Simulation summary

crystal, system, method, remark, QTAIM charge of the attacked La center [e], q_Bader(leaving O) [e], Bader effective charge of the N atom originating from the molecule [e], Bader charge of the transferred hydrogen [e]
amorphous La2O3, "reaction La-O + NH3 → La-NH2 + H-O of one molecule with one La-O bond, at one 2.46 Å bond picked as typical, with the attacked La bonded to 7 O, and the leaving O to 4 La at angles of 104°, 106° and 135° to the bond, with the molecule beside it, before it reacts", r²SCAN+rVV10, a learned potential made the glass; other bonds change too, 2.11, -1.39, -1.42, 0.46